First-principles data

O₄TiV(110) surface in Pmma, 5.3 Å film / HSE06 / ionisation energy 5.95 eV
Ga₂In₃N₈Sc₃ in Cm, neutral In antisite on the Ga site (5-fold site), 48-atom cell, from the pure elements / HSE06 (remark: doubtful: it includes the strain energy of another functional's geometry) / formation energy E_f 0.50 eV
CsTlZn2Sb2 in P-3m1, (11-20) surface, 4.5 Å film / HISS / ionisation energy 4.16 eV
Ag₃Fr₃Sb₂ in R-3m / PBEsol (remark: doubtful) / average high-frequency dielectric constant 8.103 / n_avg (long-wavelength limit, mean over directions) 2.847
As₂Ga₄PSb in P-42m, substitutional Se on the As site, 1 in 8 / r2SCAN / lattice parameter a 5.761 angstrom / length of lattice vector c 5.747 angstrom / average nearest-neighbor distance at the 4-coordinate dopant site 2.586 angstrom / per-atom volume change ΔV/V0 1.312 %
MgO₃Zr in R-3 / HISS / calculated Eg 7.17 eV
Al₃As₄Ga₂P in Imm2, neutral Al antisite on the Ga site (next to 4 As), 30-atom cell / r2SCAN / mean outward displacement of first-shell atoms from the defect site -0.001 angstrom / maximum host-atom displacement 0.003 angstrom
La₂N₃OTa(100) surface in Immm, 4.0 Å film / PBEsol / electron affinity χ 1.81 eV
AgCs₄I₃ in Cmmm, substitutional Zn on the Ag site, 1 in 4 / HSE06 / calculated widest band gap in the vicinity of the Fermi level 1.723 eV / calculated energy gap between occupied and unoccupied states 0.575 eV / total magnetic moment per cell 1 μ_B
beta-MgMoO4 in C2/m, V substituting for Mo (site 2 of 2), 1 in 4 / WC (remark: doubtful: it includes the strain energy of another functional's geometry) / energy of substitution 0.67 eV
NbS₃SeW in P3m1 / rVV10 / DOS within ~0.4 eV of EF 0.402 states/eV per atom
CuNiTi₄ in P4/mmm / PBEsol / elastic stiffness coefficient c33 174.6 GPa / elastic stiffness coefficient c44 89.75 GPa / Voigt-Reuss-Hill Poisson ratio ν_VRH 0.312 / longitudinal acoustic velocity (polycrystalline average) 6.167 km s⁻¹ / transverse sound velocity vt of the polycrystalline aggregate 3.227 km s⁻¹ / θD from the mean sound velocity 440.7 K